At the r2SCAN+rVV10 level, a C atom (bonded to 3 H and Si; C-Si 1.87 Å) of intact adsorbed SiMe2Cl2 on hydroxylated m-HfO2(-111) with terminal and bridging OH coverages of 2.3 and 2.3 nm⁻² (0.76 nm⁻² coverage) (remark: partly dissociated, with a bond stretched by over 18%; at best metastable, as a reacted form is lower) shows a shortest C–H bond length of 1.09 Å, a maximum C–H bond length of 1.10 Å and a z − z(top heavy atom of the adsorbate-free surface) of 1.6 Å.